Relaxed structures from a DFT study of the gas-phase oxidative addition Rh(Me-amd)(CO)2 + CH3OH → RhH(Me-amd)(CH3O)(CO)2; Me-amd: N,N'-dimethylacetamidinate

They can include metastable forms and fragments. Learned potentials proposed many of the starting structures.

A free molecule (7 C, 13 H, 2 N, 3 O and 1 Rh atoms, singlet), relaxed in ωB97X-D3(BJ):
26
pbc="F F F"
Rh 1.022 0.631 -0.777
C -0.414 1.482 1.87
H -1.393 1.588 1.37
H 0.075 2.466 1.883
H -0.587 1.182 2.918
N 0.445 0.542 1.186
C 0.161 -0.767 1.107
C -0.84 -1.446 1.994
H -0.829 -1.019 3.005
H -0.655 -2.526 2.059
H -1.842 -1.29 1.563
N 0.804 -1.325 0.106
C 0.479 -2.629 -0.422
H -0.437 -2.592 -1.037
H 1.305 -2.979 -1.059
H 0.335 -3.38 0.373
C -1.627 1.444 -1.748
H -2.677 1.129 -1.908
H -1.234 1.778 -2.733
H -1.644 2.338 -1.091
O -0.914 0.373 -1.202
C 1.353 0.494 -2.662
O 1.476 0.425 -3.786
C 2.822 0.871 -0.199
O 3.873 1.038 0.192
H 0.942 2.173 -1.001

The reactants' complex (7 C, 13 H, 2 N, 3 O and 1 Rh atoms, singlet), relaxed in ωB97X-D3(BJ):
26
pbc="F F F"
Rh 0.237 0.109 -1.766
C 2.335 0.002 0.694
H 3.09 -0.504 0.077
H 2.871 0.701 1.359
H 1.837 -0.758 1.323
N 1.411 0.704 -0.174
C 0.368 1.37 0.32
C 0.139 1.624 1.779
H 1.089 1.773 2.309
H -0.361 0.738 2.205
H -0.504 2.499 1.938
N -0.49 1.687 -0.65
C -1.826 2.166 -0.362
H -2.426 1.445 0.223
H -1.801 3.121 0.19
H -2.349 2.352 -1.311
C -1.133 -0.117 -3.024
O -1.995 -0.238 -3.761
C 1.206 -1.358 -2.409
O 1.808 -2.267 -2.748
C -0.502 -2.832 0.756
H -0.622 -3.281 1.754
H -1.036 -3.468 0.026
H 0.574 -2.836 0.502
O -1.033 -1.519 0.81
H -0.888 -1.114 -0.062
